Computed values

formula & space group & system & theory & remark & result \\
\hline
InNbI$_{3}$ & P-1, no. 2 & - & r²SCAN+rVV10 & - & total magnetic moment per atom 0.00 μB per atom \\
InAlOCl & Pmmn, no. 59 & - & r2SCAN meta-GGA & - & total magnetic moment per atom 0.00 μB per atom \\
BiTaNb$_{2}$S$_{6}$ & P6$_{3}$22, no. 182 & temperature: 300 & Boltzmann equation in r²SCAN & - & Tr(κ$_{L}$)/3 at 300 K from DFT (r2SCAN) and the Boltzmann transport equation 5.62 W/mK; lowest directional κ$_{L}$ at 300 K (r2SCAN) 3.16 W/mK; κ$_{ph}$ anisotropy (most conductive over least conductive direction) at T = 300 K in r2SCAN 2.2; mean relative phonon linewidth at 300 K (r2SCAN) 0.6 %; coherence fraction κ$_{C}$/(κ$_{P}$ + κ$_{C}$) at 300 K from r2SCAN BTE calculations 2.44 % \\
Sb$_{2}$TeSe$_{2}$ & Pnma, no. 62 & temperature: 600, carriers: electrons, doping: 19 & r2SCAN meta-GGA & - & AMSET-calculated n-type mobility at 600 K along the axis with the second-highest mobility 14 cm²/(V s); ratio of POP to total scattering rate for electrons in the pristine crystal at T = 600 K 90 %; inverse electron lifetime due to polar phonons in the impurity-free crystal at 600 K 202.3 per ps; AMSET-calculated mobility at 600 K for an electron concentration of 10¹⁹ cm⁻³ 14 cm²/(V s); AMSET n-type conductivity at 600 K for n = 10¹⁹ cm⁻³ 23 S/cm; AMSET power factor at 600 K and optimal electron doping along the most favourable axis 20.8 μW/(cm K²) \\
BaYAlTiO$_{6}$(1 0 0) & Pc, no. 7 & - & r2SCAN meta-GGA & may be polar & specific surface energy 1.81 J/m^2 \\
Li$_{3}$Ti$_{4}$NiPt$_{3}$In$_{3}$Sn & Cm, no. 8 & - & HSE06 with spin-orbit coupling & - & E$_{g}$,dir − E$_{g}$ (HSE06+SOC) 0.09 eV; SOC-induced band gap narrowing (HSE06) 0.00 eV \\
CuInSn2S4 & P21 & - & r²SCAN+rVV10 & - & mass density 4.61 g cm⁻³; energy above the convex hull of competing phases 79 meV per atom; crystal binding energy relative to isolated atoms 3.75 eV atom⁻¹ \\
Ni7O8 & Fm-3m & - & r2SCAN meta-GGA & - & maximum local magnetic moment 1.57 μ_B; magnetization 0.00 T; lowest energy among non-FM spin configurations, referenced to FM -168 meV per magnetic atom \\